Simulation summary

HSE06 gives BiO(NO3) (Aem2) a computed band gap E_g of 4.30 eV.

RPBE predicts that the YIrO4(1 0 0) surface (P21/c, no. 14) has a hydrogen adsorption energy calculated with the RPBE functional of -1.38 eV, a CH3 adsorption energy using the revised PBE functional of Hammer, Hansen and Nørskov of 0.06 eV and a difference in adsorption energy (H minus CH3) calculated with the RPBE functional of -1.45 eV.

HSEsol gives Bi24SnGeO40 (P23) an enthalpy of formation of -1.23 eV atom⁻¹.

r2SCAN predicts that YAl2N3 (Cmc21, no. 36) has an enthalpy of formation of -1.64 eV atom⁻¹.

r2SCAN gives Ni5Zn2Si (Cmmm, no. 65) a modulus of elasticity in shear of 81 GPa and a Young's modulus of 214 GPa.

r2SCAN+rVV10 predicts that antiperovskite Ca3BiN (Pm-3m, no. 221) has a total magnetic moment per atom of 0.00 μB/atom.

r2SCAN+rVV10 predicts that NaCuHfSe3 (Pnma, no. 62) has a total magnetic moment per atom of 0.00 μB/atom.

r2SCAN+rVV10 gives SrYCuTe3 (Pnma, no. 62) a bulk modulus of 43 GPa.

r2SCAN gives WCuGe24Si32P6 (P1, no. 1) a mass per unit volume of 3.82 g/cm3, an energy above the convex hull of competing phases of 115 meV/atom, a cohesive energy (E_coh) of 4.23 eV atom⁻¹ and a D(E_F) of 0.00 per eV per atom.

r2SCAN gives Li4CrO5 (C2/c, no. 15) a bulk modulus of 81 GPa.

HSE06 predicts that Ag2CdSnS4 (I-4, no. 82) has a total magnetic moment per atom of 0.00 μB/atom.

r2SCAN, harmonic gives ScMg11Hg (C2/m) (element: Sc) a single-axis r.m.s. atomic displacement √⟨u²⟩ of Sc at T = 298 K (r2SCAN meta-GGA) of 0.139 Å.